According to PBE0, potassium metavanadate (KVO3) in Pbcm (remark: of the electrons alone, at long wavelengths) has a refractive index (RI) of 1.70 and a double refraction of 0.0819. In experiments on it, the refractive index is 1.842 (at 589 nm, middle principal value) and the size of the birefringence is 0.142.
According to PBE, Mn4Nb2O9 in P-3c1 (remark: of the electrons alone, at long wavelengths) has a refractive index (RI) of 2.76 and a double refraction of 0.152.
According to revPBE+D3, double perovskite strontium yttrium tantalate (remark: of the electrons alone, at long wavelengths) has a refractive index (RI) of 2.08 and a double refraction of 0.0119.
According to r²SCAN+rVV10, TlCl in Pm-3m (remark: of the electrons alone, at long wavelengths) has a refractive index (RI) of 2.27 and a double refraction of 0.000. When it is measured, the refractive index is 2.247 (cubic, at 589 nm).